Computed values

Task: estimate the r2SCAN meta-GGA result for a regular Si-O bond near the HfO2/Si(001) interface (0.4 Å into the Si from interface 1, the upper (001) face of Si against HfO2, total charge 0, reaction: Si-O + H2O → Si-OH + H-O) (remark: one path at one site in one model; the bonds that change differ from those named; not checked against measurements).
Answer: barrier for the forward reaction 1.49 eV, energy of the transition state relative to the final state 0.79 eV and reaction energy 0.71 eV

Q: What does r2SCAN meta-GGA give for the 14 non-hydroxyl O atoms (those within 4 Å of the defect) at interstitial H (charge -1; as a hydroxyl; nearest metals Ga at 2.3 Å, Ga at 2.4 Å, In at 2.7 Å, In at 2.8 Å and In at 3.0 Å) in amorphous InGaZnO_x (In/Ga/Zn molar ratio 2/3/1) (remark: not checked against measurements; a learned potential made the glass; metals trap two of the electrons, and in HSE06 such forms are almost never as stable as charge +1; includes a lasting rearrangement of the glass; without the cell's charged background, about 0.2 eV higher per unit of positive charge)?
A: The average defect-induced change in the initial-state O 1s binding energy of the same atoms is 0.15 eV.

Task: estimate the GGA-PBEsol result for cluster of 6 Mn atoms on Ti(0001) (most stable configuration found, no reaction with the surface) (remark: the same calculation in r2SCAN+rVV10 missed its lab check; includes a change of the slab's own moment; rests on an intact structure that is metastable against reacting with the surface; the program warned about an electronic state; the slab's magnetism may be an artefact; its magnetic state differs between methods).
Answer: binding energy relative to separate adsorbed clusters of 4 and 2 atoms (positive if bound) 0.69 eV and binding energy relative to separate adsorbed clusters of 3 and 3 atoms (positive if bound) 0.32 eV

Q: What does r2SCAN+rVV10 give for a surface O atom (bonded to H and 2 Zn; donating an H bond to O; 0.1 Å above the adsorbate-free surface's top heavy atom) beside intact adsorbed H2O on hydroxylated wurtzite ZnO(0001) (5.6 bridging OH/nm²) (adsorbed at a surface density of 0.92 × 10¹⁴ per cm²) (remark: the slab has an unscreened polarization field; a bond of the surface opens)?
A: The bonded O–H distance is 0.97 Å, the bonded O–Zn distance is 2.03 Å and the H···O distance of the donated hydrogen bond is 2.05 Å.